[PBEsol ΔSCF on r2SCAN+rVV10 geometries] dried a-SiO₂ with strained, exposed Si atoms and 1.4 free OH groups per nm², Si atom (in F3Si; bonded to 3 F, and to O of the surface) of reacted SiF4 (split into F3Si (on O) and F (on Si)), surface coverage 0.69 nm⁻² (remark: not checked against measurements; one small patch, and a learned potential made the glass; the surface is metastable, as it has a lower form; other products may be lower): Si 2p3/2 binding energy shift relative to Si bonded to 4 F in gas-phase SiF₄ = -1.37 eV